Simulation summary

Formula & Symmetry & Case & Method & Remark & Result & experimental value \\
\hline
MgHgTe2 & I-42d & (110) surface, 9.1 Å film & HSE & - & theoretical E_gap 2.2 eV & - \\
NaBi3O4Br2 & Amm2 & (110) surface, slab thickness = 5.9 Å & HISS & - & theoretical direct band gap 3.567 eV & - \\
Nb2Pt3S8Se2 & P-3m1 & Bi substituting for Se, 1 in 6 & r²SCAN+SOC & - & average DOS within approximately ±0.4 eV of the Fermi level 0.332 states/eV per atom & - \\
Na2Fe2OSe2 & I4/mmm & (100) surface, 6.0 Å film & HSE & - & average DOS within approximately ±0.2 eV of the Fermi level 0.090 states/eV per atom; near-EF spin polarization 66.24 %; maximum site-projected spin moment 3.391 μB & - \\
AuAg5Zn6 & Cmmm & - & r²SCAN+D3(BJ) & - & theoretical E_gap 0.0 eV & - \\
CsHgBrI2 & P2_1/m & (110) surface, slab thickness = 10.2 Å & DFT-LDA & doubtful: it includes the strain energy of another functional's geometry & surface energy 0.1 J m⁻² & - \\
ScPd2AgGa2 & P-3m1 & (11-20) surface, slab thickness = 8.8 Å & DFT-LDA & - & workfunction 4.4 eV & - \\
HfAuAl & P-6m2 & - & r²SCAN & - & V/N 18 Å3/atom & - \\
Ba3InSe4Cl & I4/mcm & neutral Cl vacancy, 36-atom simulation cell & r²SCAN+rVV10 & - & maximum site-projected spin moment 0.032 μB & - \\
Ga7AsSb6 & Imm2 & neutral Ga vacancy (site 1 of 4), 28-atom cell, from the pure elements & PET-OMAD-S (machine-learned potential) & - & E_f 2.1 eV & - \\
ZnPS3 & R-3 & 2D slab, 4-layer-thick film & r²SCAN+D3(BJ) & - & electron affinity (EA) 3.7 eV & - \\
ε1-Cu3Ge & Pmmn & (001) surface, 13.5 Å film & r²SCAN & - & workfunction 4.6 eV & Cu3Ge (Pmmn): work function = 4.47 eV (epitaxial film on sapphire, average value, Kelvin probe force microscopy) \\
ZnInAsTe & R3m & - & r²SCAN & - & cell length a 4.321 angstrom; lattice constant c 21.21 angstrom & - \\
AuAg2S2 & I4/mmm & - & SCAN+rVV10 & - & average DOS within approximately ±0.2 eV of the Fermi level 0.204 states/eV per atom & - \\
trichromium silicide & Pm-3n & Cd-for-Cr substitution, 1-in-24 replacement & r²SCAN & - & substitution energy 4.0 eV & - \\
Mg3Ir2ZnSi2 & P3m1 & neutral Mg on the Ir site (site 2 of 2), 32-atom simulation cell & r²SCAN & - & average DOS within approximately ±0.4 eV of the Fermi level 0.189 states/eV per atom & - \\
Ba3Ge2Te6 & I4/mmm & neutral Te vacancy (6-fold site), 33-atom cell & r²SCAN & - & average DOS within approximately ±0.4 eV of the Fermi level 0.168 states/eV per atom & - \\
Ti4Mo3 & C2/m & - & EAM (force field) & - & V/N 17 Å3/atom & - \\
Ga6AlP6As & R3m & - & HSE & - & theoretical max. energy gap near EF 1.969 eV; theoretical energy separation between the highest filled and lowest empty states 1.969 eV & - \\
tolovkite (IrSbS) & P2_13 & (001) surface, slab thickness = 12.1 Å & HSE & - & theoretical E_gap 1.0 eV & - \\
HfV2SnS8 & Pm & 2D slab, 2-layer-thick film & BEEF-vdW & - & cleavage energy Ecl 0.2 J m⁻² & - \\
Sn2Ge3Se2Te3 & R3m & (11-20) surface, 4.2 Å film & MACE-MPA-0 (machine-learned potential) & - & surface energy 0.2 J m⁻² & - \\
MgAuBiTe3 & P2_1/m & (100) surface, slab thickness = 8.4 Å & TM & - & VBM depth below vacuum 3.9 eV & - \\
Ni7In3 & C2/m & (100) surface, slab thickness = 19.5 Å & r²SCAN & - & surface energy 1.5 J m⁻² & - \\